Formula & Symmetry & Case & Theory & Remark & Si-29 contact hyperfine constant [MHz] & ²⁹Si anisotropic HFCC A$_{aniso}$ (A∥ = A$_{iso}$ + 2A_aniso) [MHz] \\
\hline
4H-SiC & P63mc & Ga on Si's site next to Mg on Si's site, 4H polytype, charge 0, spin 3/2, on the hexagonal site of Si and the quasi-cubic site of Si, about Cs symmetry, nucleus: Si with 4 C at 1.85 to 1.88 Å, 5.02 Å from the atom with the most spin, mean of 2 alike & HSE06 hybrid DFT & the isotropic part lacks core polarization & 9.94 & -0.28 \\